{"formula": "BMe3 adsorbed on a free monolayer of MoS2", "case": "coverage 0.72 per nm², intact", "xc": "r2SCAN+rVV10", "shortest nonbonded distance from adsorbate B to surface S [Å]": 3.18}